Calculated properties

## AgCrP2S6 (P2/c, #13)
r2SCAN results
heat of formation: -0.50 eV/atom

## Rb3Ba (R-3m)
r2SCAN results
heat of formation: 0.07 eV/atom

## NbVO4 (I41md)
HSE06+D3 results
heat of formation: -2.73 eV/atom

## K2PtP2 (Cmcm)
PBE results
heat of formation: -0.57 eV/atom

## Hf6Zr2B3Te6 (R-3m, #166)
r2SCAN+rVV10 results
heat of formation: -0.89 eV/atom

## Co5(PO4)3 (P1)
r2SCAN results
heat of formation: -1.72 eV/atom

## Pb2FeF6 (Cmce)
r2SCAN+U results
heat of formation: -2.55 eV/atom

## NaSr2LaTe4 (Pm, #6)
r2SCAN results
heat of formation: -1.83 eV/atom

## Fe3Cr5S12 (P-3)
r2SCAN results
heat of formation: -0.82 eV/atom

## LiTiPdGa (F-43m, #216)
HSE06 results
heat of formation: -0.64 eV/atom

## YPd2In (Fm-3m, #225)
PBE results
heat of formation: -0.82 eV/atom

## CNCl3 (P2_12_12_1, #19)
r2SCAN+D4 results
heat of formation: 0.04 eV/atom

## Co3Pt4In (P4/mmm, #123)
r2SCAN results
heat of formation: -0.21 eV/atom

## Li2Zn(CO3)2 (P1, #1)
HSE06 results
heat of formation: -1.74 eV/atom

## MnSbO2(OH) (Cc)
BEEF-vdW results
heat of formation: -1.26 eV/atom

## LaIrZn2 (Cmcm, #63)
r2SCAN results
heat of formation: -0.55 eV/atom

## DyIrSb (Pnma, #62)
PBE results
heat of formation: -0.88 eV/atom

## G-phase Zr6Co7Al16
r2SCAN results
heat of formation: -0.57 eV/atom

## V6GeSb (Pm-3, #200)
r2SCAN results
heat of formation: -0.32 eV/atom

## HgAu2Se2 (Cmce, #64)
r2SCAN+rVV10 results
heat of formation: -0.10 eV/atom

## Sc3CSb (Pm-3m, #221)
r2SCAN results
heat of formation: -0.90 eV/atom

## ScNbBe2Si2 (P-6m2, #187), NM calculation
r2SCAN results
heat of formation: -0.55 eV/atom

## LiVO2 (P6_3/mmc, #194), NM calculation
r2SCAN results
heat of formation: -2.58 eV/atom

## CaBe(CO3)2 (P-4)
r2SCAN results
heat of formation: -2.16 eV/atom

## Cr3OsO6(OH)2 (C2/m, #12)
r2SCAN results
heat of formation: -1.81 eV/atom

## Li4IrO4 (Pmmm)
HSE06 results
heat of formation: -1.45 eV/atom

## Co3InC (Pm-3m, #221)
PBE results
heat of formation: 0.01 eV/atom

## PbZrF8 (P422, #89)
r2SCAN results
heat of formation: -2.98 eV/atom

## Mg3BiSb (P3m1, #156)
r2SCAN+rVV10 results
heat of formation: -0.40 eV/atom

## double perovskite La2MgTiO6
r2SCANh results
heat of formation: -3.60 eV/atom

## CsRbMnF6 (F-43m, #216)
r2SCAN+U results
heat of formation: -2.94 eV/atom

## Ra2ZrTiO6 (R3m, #160)
r2SCANh results
heat of formation: -3.42 eV/atom